DFT results

compound  theory  remark  standard deviation over vacancy sites of the energy change per H on trapping H from H2 gas, charge 0 for the empty and +1 for the filled vacancy, Fermi level at the conduction band minimum (CBM) [eV]  standard deviation over vacancy sites of the energy change per H on trapping H from H2 gas, charge +2 for the empty and +1 for the filled vacancy, Fermi level at the conduction band minimum (CBM) [eV]
H_O in a-InGaO (In:Ga = 1:5)  HISS  a learned potential made the glass; not checked against measurements  0.44  0.68